Simulation summary

CuGeHo3S7 (P6_3) by hybrid DFT (HSE06) (remark: 4f levels left out) => calculated minimum vertical gap between the valence and conduction bands 2.78 eV, calculated Eg (with SOC) 2.77 eV
CO2Sc3(0001) slab (P6_3/mmc) by DFT (r2SCAN) => electron work function 3.94 eV
Bi2Hf2Ru (I4/mmm) by DFT (r2SCAN) => net spin moment 0.00 μ_B/atom
Al2CsIr6Sc6Te2 (P-4m2) by DFT (r2SCAN) => E_surf for the lowest-energy termination of the most easily formed face 0.25 J m⁻², work function of the most stable termination of the lowest-energy surface 1.22 eV
ORa3Si(100) slab (Pnma) by r2SCAN+rVV10 => VBM depth below vacuum 1.90 eV
GdMg11Si12O36 (Pmm2) by hybrid DFT (HSE06) => calculated band gap 1.24 eV
Al3IrLu2(21-30) slab (P6_3/mmc) by DFT (r2SCAN) => specific surface energy 1.59 J m⁻²
Hg3S2Te (Cc) by HSEsol => net spin moment 0.00 μ_B/atom
AlGeLiTe4(100) slab (I-4), slab: large by learned potential, on a structure that it relaxed and DFT didn't => machine-learning force field (MLFF) adsorption energy ΔE_ads of H at a geometry relaxed only with the MLFF 0.23 eV
CuO2Pb (P4/nmm) by a learned potential, on a structure that the potential relaxed and DFT didn't => V_MLIP (MLIP-relaxed geometry, not DFT-relaxed) 14.31 A^3/atom, MLIP formation energy (MLIP-relaxed structure, no DFT relaxation) -0.788 eV/atom, MLP-predicted formation energy with respect to competing phases for a structure relaxed by the MLP only, without DFT 160 meV atom⁻¹
Cs2HfNO3Sc (P2_1/m) by r2SCAN+rVV10 => G 30 GPa, Young's modulus 78 GPa
CGe2PaV2 (P4/mmm) by DFT (r2SCAN) => mean atomic volume 14.9 A^3/atom
AlLiSb2Se2Sr3 (P2/m) by DD-r2SCANH with spin-orbit coupling => energy by which the lowest direct gap exceeds the band gap with the DD-r2SCANH functional 0.07 eV
Ga3Ni4Sb (Im-3m) by r2SCAN+rVV10 => K0 161 GPa
Al3Mo7N12 (P312) by DFT (r2SCAN) => site magnetic moment (max.) 1.40 Bohr magnetons, saturation magnetic polarisation Js 0.00 T, energy change from FM to the most stable non-FM ordering -44 meV per magnetic atom
Al5GaSb6 (P31m) by hybrid DFT (HSE06) => calculated band gap 1.31 eV
B8Hf2In5O24Tl (R-3) by DFT (r2SCAN) => D_calc 5.89 g/cm3, decomposition energy ΔEd (compound minus competing phases) 25 meV atom⁻¹, cohesion energy 6.11 eV/atom
C5MoTa4 (P6_3/mmc) by DFT (r2SCAN) => G 211 GPa, Young's modulus 524 GPa
Ca2O4Pt (P-62m) by DFT (r2SCAN) => G 69 GPa, Young's modulus 177 GPa
AuS16Sc31Se32(10-1) slab (C2/m) by DFT (r2SCAN) => specific surface energy 0.48 J m⁻²
Ag4Cu4Ga4GdIn3Se16 (P-4) by r2SCAN+rVV10 => D_calc 5.75 g/cm3, decomposition energy ΔEd (compound minus competing phases) 42 meV atom⁻¹, cohesion energy 3.61 eV/atom
FeN2W (P-6m2) by DFT (r2SCAN) => D_calc 11.32 g/cm3, decomposition energy ΔEd (compound minus competing phases) -33 meV atom⁻¹, cohesion energy 5.98 eV/atom, Fermi-level density of states 0.09 per eV per atom
La8Ga15AsO36 (Cm) by hybrid DFT (HSE06) => calculated band gap 4.00 eV
Mg4TiV3P16O48 (P-1) by r2SCAN+U => D_calc 2.97 g/cm3, decomposition energy ΔEd (compound minus competing phases) 28 meV atom⁻¹